crystal  space group  system  functional  remark  result
Sn₃H  -  2D sheet  MS2  -  density of states N(E) averaged over approximately EF ± 0.2 eV 0.020 states/eV per atom
Cd2SbPS6  -  neutral Sb-on-Cd antisite in a sheet, 30-atom cell, from the pure elements  DFT (PBEsol)  doubtful  E_form 1.37 eV
PdNiGe2  Pmn21  -  DFT (PBEsol)  -  E_f -0.40 eV per atom
CuPt-ordered InGaAs₂  R3m, No. 160  indium-site mercury (Hg_In), 1 in 7  DFT (PBE)  -  cell length a 4.207 Å; unit cell dimension c 20.87 Å; average distance from the dopant site to its 4 nearest neighbors 2.637 Å; per-atom volume change ΔV/V0 -0.151 %